Computed values

Crystal	Space group	Functional	Remark	Magnetic moment [μ_B/atom]
Mn2PtGe	P4/mmm	HSE06	-	2.14
barium manganese lead germanide BaMn2PbGe	#63	HSE06	not the ground state	1.71